Calculations on gamma′-Co3Al with EAM (force field) yield a bulk modulus of 201 GPa.